compound, space group, theory, bulk modulus [GPa]
GaNbO4, "C2/m, No. 12", r²SCAN, 188
pyroxene CaZnGe2O6, -, r²SCAN, 108